We ran RPBE on diffusion of the pair of substitutional Ti and a vacancy on Si sites along the Σ11 (113)[1-10] symmetric tilt grain boundary in fluorite CoSi2 (remark: not checked against measurements) and found that its segregation energy from the same defect in bulk CoSi2 (negative if bound) is -2.46 eV.
When diffusion of the Si self-interstitial along the coincidence interface of Si-terminated CoSi2(111) with N-terminated WC-type TaN(0001) (matched at 7:12 surface cells, rotated by 10.9°, TaN strained by -2.2% and -2.2%) is calculated with DFT (PBEsol) (remark: the same calculation in r2SCAN missed its lab check; an idealized interface; the defect's lowest form includes an antisite, and might come apart; a lower structure may exist; the clean interface may be only metastable), the segregation energy from the same defect in bulk CoSi2 (negative if bound) is -1.84 eV.